Simulation summary

PBEsol+D3(BJ)+SOC gives an atomically thin sheet of ZnI2 a VBM depth below vacuum of 5.67 eV. PBE predicts that a sheet of BiVTe3 (on the lattice of BiSbTe3) (remark: doubtful) has a VBM depth below vacuum of 4.54 eV. PBE gives an atomically thin sheet of PtTe2 a VBM depth below vacuum of 4.78 eV. HSE06@PBE predicts that an atomically thin sheet of ordered W0.5Mo0.5S2 (ΔL/L_0 = +6% along the in-plane direction orthogonal to a shortest lattice vector, other dimensions clamped) has a VBM depth below vacuum of 5.90 eV.